Calculated properties

Task: estimate the HSE06 hybrid DFT result for AgAuSn8 (C222) (+2% biaxial strain in the (100) plane).
Answer: mean in-plane stress, positive in tension 1.578 GPa

Q: What does r2SCAN meta-GGA give for Zn₄InGaO₇ (P6₃/mmc) (under biaxial strain of -3.6% in the (11-20) plane, other dimensions fixed)?
A: The mean in-plane stress, positive in tension is -15.14 GPa.

Task: estimate the r²SCAN+SOC result for WSe3 (Pm-3m) (+0.8% biaxial strain in the (001) plane).
Answer: mean in-plane stress, positive in tension 1.245 GPa

Task: estimate the GGA-PBEsol result for In₂GaTe₃ (P-3m1) (+1% equibiaxial strain in (0001)).
Answer: mean in-plane stress, positive in tension 0.507 GPa

Q: What does GGA-PBEsol give for In₄N₂PSb (P3m1) (-1% equibiaxial strain in (0001))?
A: The mean in-plane stress, positive in tension is -1.159 GPa.

Task: estimate the r2SCAN meta-GGA result for Ag₃As₁₁ (Cm) (under biaxial strain of +2% in the (001) plane, other dimensions fixed) (remark: doubtful: a label or description may not fit the structure that was computed).
Answer: mean in-plane stress, positive in tension 1.683 GPa